Simulation summary

Formula & Symmetry & Case & Method & Remark & Largest local magnetic moment (spin contribution) [Bohr magnetons] \\
\hline
NiV$_{2}$O$_{6}$ & C2/c & - & DFT-r2SCAN & - & 1.654 \\
Ba$_{2}$LaFeO$_{6}$ & Fm$\bar{3}$m & - & DFT-r2SCAN & not the ground state & 2.567 \\
Co3Pd & P63/mmc & (10-10) surface, 8.9 Å film & HISS & doubtful: the result may owe much to the strain of another method's geometry & 2.279 \\
MnSbS$_{2}$Cl & Pnma & - & r2SCAN+rVV10 & not the ground state & 4.492 \\
FeZrBr$_{6}$ & C2/m & substitutional S impurity at the Br site (site 2 of 2), site fraction 1/24 & DD-r2SCANH & doubtful: the run may have ended in a false, metastable or unconverged electronic or spin state & 3.719 \\
VInF$_{3}$ & C2/m & (1 1 0) facet, slab thickness = 11.1 Å & r2SCAN+D3(BJ)-ATM & - & 2.018 \\
Ho$_{2}$SbO$_{2}$ & I4/mmm & (1 0 0) facet, slab thickness = 3.8 Å & DFT-HSE06 & - & 3.960 \\
Co$_{2}$Ni$_{3}$Al$_{2}$ & C2/m & (1 0 0) facet, slab thickness = 3.7 Å & HISS & doubtful: the cells may be in different spin or electronic states, so their differences needn't come from the stated change & 1.867 \\
Ba3Hf2MoO9 & P-3m1 & neutral O vacancy (next to 1 Hf and 1 Mo), 30-atom cell & DFT-r2SCAN & - & 1.659 \\
FeBi$_{2}$F$_{8}$ & C2/m & (0 0 1) facet, slab thickness = 8.8 Å & WC & - & 3.530 \\
PdFeCl$_{4}$ & I$\bar{4}$ & - & DFT-PBEsol & - & 3.402 \\
MnBeTe$_{2}$ & Cm & - & revTPSS & not the ground state & 4.311 \\